Calculations on a C atom (in C2H5Zn; bonded to 3 H and C) of the adsorbed product of the step O-H* + ZnEt2 → O-ZnEt* + C2H6 on hydroxylated α-Al2O3(0001) surface with 15.3 bridging OH groups per nm² (surface concentration Γ = 0.73 nm⁻²) with PBEsol ΔSCF on r2SCAN+rVV10 geometries (remark: not checked against measurements; the product may have lower forms) yield a core-level C 1s binding-energy shift (relative to C bonded to 3 H and C in gaseous ZnEt2) of -1.42 eV.
Calculations on the reaction C2H2* → CHC* + H* on Ni/Si-terminated NiSi(010) (axes b < a < c) with r2SCAN+rVV10//rev-vdW-DF2 (remark: not checked against measurements) yield a reaction energy relative to isolated adsorbed species, without coadsorbate interactions of 0.63 eV.
With PBEsol with spin–orbit coupling + Landauer transport, we obtain for Ti at the Σ3 (111)[1-10] symmetric tilt grain boundary (coherent twin) in fcc Ir (substituting for Ir, 1.3 solute atoms per nm²) (remark: the same calculation in r2SCAN missed its lab check on pure metals' clean boundaries; may not be converged) an increase in resistance-area product over the clean boundary of 0.088 fΩ m², a RA of 0.225 fΩ m², a R̄ of 29.0 % and an areal Landauer conductance of 1.287 ×10¹⁵ S/m².
With r2SCAN, we obtain for Hf migration by the vacancy mechanism in Rh (Fm-3m) (on Rh's site, paired with a vacancy of Rh) a Bader charge on Hf at the saddle point of 1.78 e, a Hf magnetic moment at the saddle point of 0.0 Bohr magnetons, a relaxation volume ΔV_rel at the transition state of 3.5 Å^3 and a d_min(Hf-Rh) at the TS of 2.64 angstrom.
Calculations on an O atom (bonded to 1 In, 1 Ga and 2 Zn at 2.00 to 2.15 Å) in a-InGaZnO4 at a low density of 5.53 g/cm³ (defect-free quenched configuration #5) with HSE06 on r2SCAN geometries (remark: such values missed their lab check; a learned potential made the glass) yield a ¹⁷O NMR quadrupolar coupling parameter C_Q of 2.63 MHz.
With r2SCAN+rVV10, we obtain for Zn-substituted wurtzite AlN, 12.5% on cation sites, with 4.17% of N sites vacant to compensate (zero stress, one Al42Zn6N46 special quasirandom structure (SQS), single-domain) (remark: not checked against measurements) an elastic modulus C11 of 346 GPa, an elastic modulus C12 of 128 GPa, an elastic modulus C13 of 101 GPa, an elastic modulus C33 of 333 GPa and an elastic modulus C44 of 101 GPa.
Calculations on the metal atom (of those within 4 Å) whose 1s level changes most at interstitial H (charge +1) in amorphous InGaZnO_x (In/Ga/Zn molar ratio 2/3/1) with HSE06 ΔSCF on r2SCAN geometries (remark: not checked against measurements; a learned potential made the glass; without the cell's charged background, about 0.2 eV higher per unit of positive charge) yield a Ga 2p ⟨ΔE_b⟩ over 5 Ga sites (zero at the mean Ga binding energy of the film without defects) of 0.32 eV, a lowest Ga 2p chemical shift from the mean gallium binding energy in the defect-free film (5 sites where the atom is gallium) of -0.08 eV and a Ga 2p core-level binding energy shift relative to the Ga average in the defect-free film (maximum over 5 sites where the atom is Ga) of 0.55 eV.
Calculations on dissociative electron capture by gaseous IrO2H2 to give Ir(O)H2 + O⁻ with PBE0-D3(BJ)//ωB97X-D3(BJ) (remark: not checked against measurements) yield a 0 K thermochemical threshold energy of 3.37 eV.
Calculations on a Zr_Al center in YAG garnet (Wyckoff 16a site, 6-fold coordinated by O, mean neighbour distance 1.92 Å) with HSE06 (remark: a lower state may be missing; the carriers may be the host's own; a charge may not be stable; a further charge may be stable; this method missed its lab check) yield a lowest stable defect charge state of -1 e.
Calculations on the reaction H* + H* → H2(g) (recombinative desorption) at neighbouring atoms of two dimers in one row (Si-H and Si-H) on otherwise clean 2×1-reconstructed Si(001) with one Ge atom at the closest like top site that shares no bond with the site (2.36 nm² supercell) with RPBE//r2SCAN+rVV10 (remark: r2SCAN+rVV10 missed its lab check on barriers; a bare dimer is flat rather than buckled in some state) yield an activation energy E_a of 2.05 eV and a reverse barrier from the adsorbed products of 0.14 eV.
With LAK ΔSCF on r2SCAN geometries, we obtain for an In atom (neighbours O at 2.04, 2.06, 2.09 and 2.23 Å; H at 1.87 Å; nearest metal Ga at 3.00 Å; 1.87 Å from the defect) at an O vacancy holding one H (charge +1; as H on metal; the missing O was bonded to 3 In; nearest metals In at 2.0 Å, In at 2.1 Å, In at 2.5 Å, Ga at 3.2 Å and In at 3.5 Å) in amorphous In-Ga oxide (In:Ga = 1:1) (remark: not checked against measurements; a learned potential made the glass; without the cell's charged background, about 0.2 eV higher per unit of positive charge) a ΔE_B(In 3d) with respect to the pristine-film In average of 0.12 eV.
Calculations on a Si_Ga center in GaN (gallium nitride) (defect charge +1, conc. 1E20 cm-3, w/o free-carrier scattering, directional avg.) with PBEsol (partly with r2SCAN force constants) + T-matrix and Boltzmann transport (remark: the same calculation in r2SCAN missed its lab check on dopants that give free carriers) yield a κ_L (300 K, defect mass perturbation only) of 167 W/mK.